- scission of surface-bound CH₃NH₂ into surface-bound CH₃ and NH₂ on the Co/Si termination of CoSi₂(110): r²SCAN+rVV10//rev-vdW-DF2 (remark: the same calculation in rev-vdW-DF2 missed its lab check) reaction barrier measured from the adsorbed reactant 1.94 eV, transition-state energy relative to the gas-phase reactant 0.60 eV
- uncovered (110) face of tungsten, Si atom (in H7NSi3; bonded to 2 H and N, and to 2 W of the surface; Si-N 1.83 Å, Si-surface W 2.51 to 2.70 Å) of reacted trisilylamine (split into H8NSi3 (on W) and H (on W)), adsorbate coverage of 0.88 per nm²: r²SCAN on r²SCAN+rVV10 geometries (remark: other products may be lower) ground-state Bader charge of Si 1.68 e, final-state partial charge on Si from Bader analysis, including the charge of the core hole 0.89 e, change in adsorbate Bader electron population from the ground state to the core-hole state (overestimates electron transfer) 1.07
- clean (110) facet of Mo, reaction C5H14NSi* + H2O → SiMe3(NMe2) + OH* at a full inhibitor layer of (dimethylamino)trimethylsilane (bound by SiMe3(NMe2) → SiC5H14N* + ½ H2; 2.0 per nm²), 1.54 nm² slab cell, gas phase at 10 Pa: transition-state theory on optB88-vdW//r²SCAN+rVV10 (remark: r2SCAN+rVV10 missed its lab check on layers' densities and losses) log10 k_r (reverse reaction, k_r in s⁻¹) at 250 °C 3.9, k_B T² d ln k_des/dT for the gaseous product at 250 °C 1.16 eV, log10 k in s⁻¹ for the product desorption step at 250 °C 7.8, log10 of the reaction probability at 250 °C -4.2
- CH₂CHC* → CHCHC* + H* on Ni/Si-terminated NiSi(111): rev-vdW-DF2 (remark: this method missed its lab check) reaction barrier measured from the adsorbed reactant 1.05 eV
- α-cristobalite SiO2(101) with 4.9 single silanols per nm², Cl atom (bonded to Zr; accepting an H bond from O; one of 4 alike) of intact adsorbed ZrCl4, coverage 0.61 per nm²: HSE06 ΔSCF on r²SCAN+rVV10 geometries (remark: its lab check passed, but had no case like this) Cl 2p3/2 BE (vs. E_vac of the adsorbate-free surface, one-point calibration to experiment) 204.06 eV
- zero-bias (short-circuit) capacitor with Mo(110) contacts on both sides of a P21/c ZrO₂(001) layer, 8 cation planes thick, clamped to the polar phase's lattice, twofold axis a along the polar phase's long axis, bcc Mo strained to fit the film, abrupt single-domain model: LDA on r²SCAN+rVV10 geometries (remark: not checked against measurements) energy relative to the same capacitor with the film in the polar phase -7 meV per formula unit, part of the energy relative to the polar capacitor that comes from the two interfaces and the field 0.29 J/m²
- freestanding HfO₂ membrane with (111) faces and 5 cation layers, derived from the polar oIII polymorph (Pca2_1), polar axis ∥ c, adsorbate-free: r²SCAN+rVV10 (remark: this method missed its lab check) percentage change from bulk in the separation of cation layers 1 and 2 (labelled from the positively polarised face) 0.2 %, percentage change from bulk in the separation of cation layers 2 and 3 (labelled from the positively polarised face) 0.6 %, percentage change from bulk in the separation of cation layers 3 and 4 (labelled from the positively polarised face) 0.6 %, percentage change from bulk in the separation of cation layers 4 and 5 (labelled from the positively polarised face) 0.1 %
- a single Mo adatom on Ta(110) with Cr in a quarter of its top layer: PBEsol (remark: the added element's arrangement is assumed) d_TS(ad–Ta), shortest, lowest-barrier hop 2.37 Å, transition-state height above the clean surface's topmost atom, for the lowest-barrier hop 1.78 Å, atoms-in-molecules (AIM) charge at the saddle point of the minimum-barrier hop -0.33 e, absolute Hirshfeld spin moment of the adatom at the saddle point of the easiest hop 0.23 μB
- reaction Ru(Cp)* → Ru(cyclo[CCHCHCHCH])* + H* on Ru(10-15): harmonic transition-state theory on r²SCAN+rVV10//rev-vdW-DF2 (remark: the same calculation in rev-vdW-DF2 missed its lab check on barriers; the barrier may be far too high, as the path may not begin at the reactant's lowest pose) log10 of the forward rate constant in s⁻¹ at 200 °C 3.7, log10 of the forward rate constant in s⁻¹ at 300 °C 5.3, log10 of the forward rate constant in s⁻¹ at 400 °C 6.5, log10 of the site-normalized backward rate constant in s⁻¹ at unit coverages, 300 °C 3.9
- cubic AsGa, hydrogen–vacancy complex (Hᵢ–Va_As), charge +1, spin 1/2, about Cs symmetry, nucleus: Ga with 4 As at 2.45 to 2.47 Å, 4.09 Å from the atom with the most spin, mean of 2 alike: DD-PBE0 on HSE06 geometries (remark: this charge is never the stable one; the isotropic part lacks core polarization) Fermi contact term for ⁶⁹Ga 88.8 MHz, b(⁶⁹Ga) (axial hf term, A∥ = a + 2b) 4.19 MHz
- amorphous indium gallium zinc oxide with an atomic ratio of In:Ga:Zn = 5:1:3, 96 O atoms, non-defective cell, melt-quench realization 2: r2SCAN (remark: not checked against measurements; a learned potential made the glass) initial-state O 1s core-electron binding energy (CEBE) relative to the mean of all O atoms, averaged across the 3 with bonds to 1 Ga and 2 Zn 0.07 eV, initial-state O 1s core-electron binding energy (CEBE) relative to the mean of all O atoms, averaged across the 6 with bonds to 2 In and 1 Ga -0.08 eV, average initial-state O 1s binding energy shift of the 3 atoms coordinated by 2 In, 1 Ga and 1 Zn relative to the overall O average 0.55 eV, initial-state O 1s core-electron binding energy (CEBE) relative to the mean of all O atoms, averaged across the 14 with bonds to 2 In and 2 Zn 0.04 eV, mean initial-state O 1s BE shift of the 11 atoms with 3 In nearest neighbors (vs. the overall O mean) -0.39 eV, initial-state O 1s core-electron binding energy (CEBE) relative to the mean of all O atoms, averaged across the 3 with bonds to 3 In and 1 Ga 0.30 eV
- gaseous Hf(NMe2)2(OiPr), name: bis(dimethylamido)(isopropoxo)hafnium: binary-encounter-Bethe (BEB) theory on Hartree-Fock orbitals with an ωB97M-V threshold (remark: not checked against measurements; Hartree-Fock's electronic state may differ from DFT's) maximum total EI cross section 29.5 Å², electron energy at the ionization cross section maximum 76 eV